Q: What does PBEsol give for Cs2PF6 (Fm-3m) (remark: doubtful: the average over energy may be far from the value at the Fermi level itself, and can even change the other way)?
A: The density of states within about 0.2 eV of the Fermi energy is 0.472 states/eV per atom.

Task: estimate the PBEsol result for CdAl4Sb4Se (R3m).
Answer: theoretical direct band gap 0.737 eV

Task: estimate the r2SCAN result for intermetallic IrGa2Al6 (P-62m).
Answer: volumetric mass density 5.541 g/cm3, mean nearest-neighbour (NN) spacing 2.558 angstrom, unit cell dimension a 6.895 angstrom, unit-cell parameter c 3.592 angstrom and average nearest-neighbor distance at the 9-coordinate Ir site 2.545 angstrom

Task: estimate the r2SCAN result for VAu3 (Pm-3m).
Answer: density of states within about 0.2 eV of the Fermi energy 0.755 states/eV per atom, Fermi-surface average of v_F 3.369 10⁵ m/s, spin polarization near E_F 44.08 %, elastic modulus C11 145.0 GPa, elastic modulus C12 124.5 GPa and elastic modulus C44 37.17 GPa